Q: What does SevenNet-0 (machine-learned potential) give for Pt2ReGa (space group Fm-3m, No. 225)?
A: The lowest ω_opt(Γ) (< 0 if imaginary) is 28.45 cm^-1.

Task: estimate the PET-OMat-S (machine-learned potential) result for MnFe2CoNi8 (space group Pmm2, No. 25).
Answer: lowest ω_opt(Γ) (< 0 if imaginary) 111.2 cm^-1